{"formula": "CO2/Mo(321)", "xc": "r²SCAN+rVV10//rev-vdW-DF2", "remark": "the same calculation in rev-vdW-DF2 missed its lab check on binding energies", "adsorption Gibbs free energy ΔG_ads(T, p) at T = 200 °C and p = 10 Pa, harmonic approximation [eV]": -1.17, "adsorption Gibbs free energy ΔG_ads(T, p) at T = 300 °C and p = 10 Pa, harmonic approximation [eV]": -0.93, "adsorption Gibbs free energy ΔG_ads(T, p) at T = 400 °C and p = 10 Pa, harmonic approximation [eV]": -0.68}